First-principles data

Calculations on an O vacancy with added H near the interface of amorphous HfO2 on amorphous InGaZn4O7 (1.0 Å into the amorphous HfO2 from interface 1) with r2SCAN (remark: one site in one model; shallow levels aren't counted; the passivant doesn't stay bonded at the defect; includes a wider rearrangement of the stack; its depth differs with its charge) yield a stable defect charge from VBM to CBM of amorphous InGaZn$_4$O$_7$ of 3 e. Calculations on O vacancy near the amorphous Al$_2$O$_3$/amorphous InGaZn$_4$O$_7$ interface (at a depth of 5.2 Å in amorphous Al$_2$O$_3$ from interface 1) with r2SCAN (remark: one site in one model; shallow levels aren't counted; a nearby site is lower; a lower state of another sort isn't counted; includes a wider rearrangement of the stack; a lower structure may be missing) yield a stable defect charge from VBM to CBM of amorphous InGaZn$_4$O$_7$ of 2 e.